First-principles data

| Compound | Case | Method | Remark | Result |
|---|---|---|---|---|
| hydroxylated α-cristobalite SiO2(101) surface with a single-silanol density of 4.9 OH/nm² | etch step (*CH2)2(*O)SiF + H(g) → (*CH2)(*O)SiHF + *CH2• (H• breaking the Si-C back bond, from the Si side; CH2 in place of two of the site's O neighbours), in-plane supercell area: 1.63 nm2 | transition-state theory on ωB97M-V//r2SCAN+rVV10 | r2SCAN+rVV10 missed its lab check on barriers; semilocal DFT tends to lower or remove radicals' barriers | log10 of the pseudo-first-order rate constant in s⁻¹ per free site, from the gas at 1 Torr and 25 °C -11.6; log10 of the pseudo-first-order rate constant in s⁻¹ per free site, from the gas at 1 Torr and 250 °C -4.7; log10 of the pseudo-first-order rate constant in s⁻¹ per free site, from the gas at 1 Torr and 600 °C -1.0 |
| Si(001)-2x1:H | reaction GaCl3(g) + H* → GaCl2* + HCl(g) (exchange with a surface group; the two bonds swap partners) at a surface Si atom, 2.36 nm² simulation cell | transition-state theory on r2SCAN+rVV10 | not checked against measurements | lg(r/s⁻¹) per free surface site, gas → TS, 1 Torr, 400 °C -1.9; lg(r/s⁻¹) per free surface site, gas → TS, 1 Torr, 600 °C -0.9; lg(r/s⁻¹) per free surface site, gas → TS, 1 Torr, 800 °C -0.2; lg(r/s⁻¹) per free surface site, gas → TS, 1 Torr, 1000 °C 0.3; log10 of the rate coefficient in s⁻¹ for crossing the barrier out of the adsorbed state at 400 °C 4.6; log10 of the rate coefficient in s⁻¹ for crossing the barrier out of the adsorbed state at 600 °C 6.5 |
| H-terminated Si0.5Ge0.5(100)-(2×1) with one H per dimer atom | etch step (*Ge)(*GeH)(*Si)SiH + H2O(g) → (*GeH)(*Si)SiH(OH) + *GeH (H2O breaking the Si-Ge back bond), Si site, nearest neighbors before the step: H 1.49 Å, Si 2.36 Å, Ge 2.40 Å, Ge 2.45 Å, bond broken: 2.40 Å, cell area: 1.22 nm² | transition-state theory on HSE06-D3(BJ)//r2SCAN+rVV10 | r2SCAN+rVV10 missed its lab check on barriers; one random arrangement of the alloy | common logarithm of the rate in s⁻¹ per empty site for crossing the barrier from the gas at 1 Torr and 25 °C -18.5; common logarithm of the rate in s⁻¹ per empty site for crossing the barrier from the gas at 1 Torr and 250 °C -9.6; common logarithm of the rate in s⁻¹ per empty site for crossing the barrier from the gas at 1 Torr and 600 °C -4.8; common logarithm of the rate coefficient in s⁻¹ for crossing the barrier from the adsorbed state at 25 °C -12.9; common logarithm of the rate coefficient in s⁻¹ for crossing the barrier from the adsorbed state at 250 °C -2.9 |